First-principles data

Crystal & Symmetry & Functional & Bulk modulus [GPa] & measured \\
\hline
Sn$_{2}$Ge$_{2}$SSe$_{3}$ & Pm, #6 & rev-vdW-DF2 & 29 & - \\
ZnGaAlSe$_{3}$Te & P1, #1 & GGA-PBEsol & 40 & - \\
Br$_{4}$ICl$_{3}$ & Imm2, #44 & PET-OMAD-S+D3(BJ) (machine-learned potential) & 13 & - \\
CsCl-type CsI & - & PET-OMAD-S (machine-learned potential) & 12 & bulk modulus = 12.47 GPa (CsCl structure, Murnaghan fit to 45 kbar, piston displacement compression) \\
BaMgS$_{2}$O$_{8}$ & R$\bar{3}$, #148 & GGA-PBEsol & 55 & - \\
Sr$_{2}$CuPdAl$_{6}$ & Amm2, #38 & GGA-PBEsol & 72 & - \\
CdHgZn$_{2}$S$_{4}$ & I$\bar{4}$, #82 & PET-OMAD-S (machine-learned potential) & 67 & - \\
Ag4PbSiS6 & Cm & DFT-LDA & 61 & - \\
CsGeO$_{6}$I & P312, #149 & SevenNet-0 (machine-learned potential) & 41 & - \\
Nb2Mo4IrAl & Pm & PET-OMAD-S (machine-learned potential) & 223 & - \\
Fr$_{2}$AgAu$_{5}$S$_{4}$ & P$\bar{1}$, #2 & GGA-PBEsol & 11 & - \\
TaNbWMo & I4/mmm, #139 & GGA-PBEsol & 249 & - \\
Zr$_{2}$PtNiGe$_{2}$ & P$\bar{4}$m2, #115 & PET-OMat-S (machine-learned potential) & 140 & - \\
BeRuTi$_{2}$ & P4/mmm, #123 & PET-OMAD-S (machine-learned potential) & 161 & - \\
SrInSiH & P3m1 & GGA-PBEsol & 48 & - \\
Mo$_{2}$ZrCN$_{2}$ & P3m1, #156 & PET-MAD-S 1.6 (machine-learned potential) & 262 & - \\